{"formula": "Si-H bond scission in Si(OSiH3)2(SiH3)-H by HF2⁻ with NH4⁺ in aqueous solution (model of silicon's native oxide)", "case": "associative reaction path, 1 M etchant as a preformed complex, 3 added explicit waters", "xc": "r2SCAN-D4/SMD//B3LYP-D4", "remark": "this method missed its lab check; the change with temperature is unreliable", "common logarithm of the transition-state theory (TST) rate per bond per second with 1 molar pre-associated etchant at 80 °C": 4.3}
{"formula": "reaction SiH2(OH)-SiH3 + NH2O⁻ (Si-Si cleavage, aqueous, Si cluster model)", "case": "with 3 extra explicit water molecules and 1 M etchant, via an associative route", "xc": "DLPNO-CCSD(T)/CBS//B3LYP-D4 plus ωB97M-V/SMD solvation", "remark": "this method missed its lab check; the change with temperature is unreliable", "log10 of the reaction rate per bond in 1/s from the Eyring equation at 80 °C with 1 M etchant": 7.9}
{"formula": "the aqueous cleavage of the Si-N bond of SiF3-N(CH3)2 (a cluster model of SiCN) by acid hydrolysis with H3O⁺", "case": "3 further explicit waters, etchant at 1 mol/L, associative path", "xc": "PBE0-D3(BJ)/SMD//B3LYP-D4", "remark": "this method missed its lab check; the change with temperature is unreliable; ωB97M-V's Si-N barriers are far below those from measured etch rates", "log10 of the reaction rate per bond in 1/s from the Eyring equation at 80 °C with 1 M etchant": 4.1, "log10 of the reaction rate per bond in 1/s from the Eyring equation at 160 °C with 1 M etchant": 4.1}
{"formula": "the aqueous oxidation of the Si-Ge bond of Si(OH)-Ge at a corner of a ten-atom cage cut from silicon and capped with H, as on a (111) face, with Si elsewhere (a cluster model of SiGe) by peracetic acid", "case": "3 further explicit waters, etchant at 1 mol/L, multistep oxidation", "xc": "PBE0-D3(BJ)/SMD//B3LYP-D4", "remark": "this method missed its lab check; the change with temperature is unreliable; ωB97M-V's barriers for Ge and SiGe are far above those from measured etch rates", "log10 of the reaction rate per bond in 1/s from the Eyring equation at 80 °C with 1 M etchant": -0.8}
{"formula": "NH3-mediated In–P bond hydrolysis in In(OH)2(H2O)–PH2 (InP cluster model) in water", "case": "microsolvated by 3 additional H2O, c(etchant) = 1 mol/L, bond hydrolysis", "xc": "ωB97M-V/SMD//B3LYP-D4", "remark": "this method missed its lab check; the metal has fewer neighbors than in many solids, so may react far more easily than its film; the metal may hold too few waters; ωB97M-V's barriers on metals are below measured ones", "log10 of the reaction rate per bond in 1/s from the Eyring equation at 25 °C with 1 M etchant": -5.0}
{"formula": "aqueous CH3C(O)OOH oxidation of Si-C in Si(OSiH3)2(OH)-CH3, a cluster model for low-k organosilicate glass", "case": "explicit solvation by 3 extra waters, 1 molar etchant, oxidation in more than one elementary step", "xc": "r2SCAN-D4/SMD//B3LYP-D4", "remark": "this method missed its lab check; the change with temperature is unreliable", "log10 of the reaction rate per bond in 1/s from the Eyring equation at 80 °C with 1 M etchant": -3.2}
{"formula": "NH3-aided breaking of the Si-Si bond by H2O under aqueous conditions in silicon modeled as the cluster SiF3-SiH3", "case": "with 3 extra explicit water molecules and 1 M etchant, via an associative route", "xc": "ωB97M-V/C-PCM//B3LYP-D4", "remark": "this method missed its lab check; the change with temperature is unreliable", "log10 of the reaction rate per bond in 1/s from the Eyring equation at 80 °C with 1 M etchant": 2.0}
{"formula": "H3PO4-mediated Ga–P bond scission in the GaP model cluster Ga(OH)2(H2O)-PH2 in water", "case": "plus 2 explicit H2O, etchant conc. 1 M, route beginning with attachment of the incoming group to the metal", "xc": "PBE0-D3(BJ)/SMD//B3LYP-D4", "remark": "this method missed its lab check; the change with temperature is unreliable; the metal has fewer neighbors than in many solids, so may react far more easily than its film; the metal may hold too few waters; ωB97M-V's barriers on metals are below measured ones", "log10 of the reaction rate per bond in 1/s from the Eyring equation at 80 °C with 1 M etchant": 4.9, "log10 of the reaction rate per bond in 1/s from the Eyring equation at 160 °C with 1 M etchant": 6.3}
{"formula": "Si–Ge bond oxidation in Si(GeH3)(OH)2-GeH3 (SiGe cluster model) by aqueous H2O2", "case": "explicit solvation by 2 extra waters, 1 molar etchant, oxidation in more than one elementary step", "xc": "r2SCAN-D4/SMD//B3LYP-D4", "remark": "this method missed its lab check; the change with temperature is unreliable; a lower path may exist; ωB97M-V's barriers for Ge and SiGe are far above those from measured etch rates", "log10 of the reaction rate per bond in 1/s from the Eyring equation at 80 °C with 1 M etchant": -1.4}
{"formula": "B-O cleavage by aqueous H2PO4⁻ etchant in a BF2-OSi(OH)3 cluster model of BSG (borosilicate glass)", "case": "with 3 extra explicit water molecules and 1 M etchant, via an associative route", "xc": "r2SCAN-D4/SMD//B3LYP-D4", "remark": "this method missed its lab check; the change with temperature is unreliable; rough, as its top isn't a saddle", "log10 of the reaction rate per bond in 1/s from the Eyring equation at 80 °C with 1 M etchant": 2.7, "log10 of the reaction rate per bond in 1/s from the Eyring equation at 160 °C with 1 M etchant": 4.8}
{"formula": "Hf–O bond cleavage in Hf(OH)3-OHf(OH)3 (a cluster model of HfO2) by F⁻ in aqueous solution", "case": "plus 2 explicit H2O, etchant conc. 1 M, route beginning with attachment of the incoming group to the metal", "xc": "PBE0-D3(BJ)/SMD//B3LYP-D4", "remark": "this method missed its lab check; the change with temperature is unreliable; the metal has fewer neighbors than in many solids, so may react far more easily than its film; the metal may hold too few waters; ωB97M-V's barriers on metals are below measured ones; forms with a further bridge, which can be much lower, were left out", "log10 of the reaction rate per bond in 1/s from the Eyring equation at 80 °C with 1 M etchant": 5.6}
{"formula": "HCl-mediated Al–O bond scission in the Al2O3 model cluster Al(OH)F(H2O)-OAl(OH)2(H2O) in water", "case": "pathway with the new ligand coordinating to the metal first, 3 additional explicit waters, preformed etchant complex at 1 mol/L", "xc": "ωB97M-V/C-PCM//B3LYP-D4", "remark": "this method missed its lab check; the change with temperature is unreliable; the metal has fewer neighbors than in many solids, so may react far more easily than its film; the metal may hold too few waters; ωB97M-V's barriers on metals are below measured ones; forms with a further bridge, which can be much lower, were left out", "common logarithm of the transition-state theory (TST) rate per bond per second with 1 molar pre-associated etchant at 80 °C": 3.6}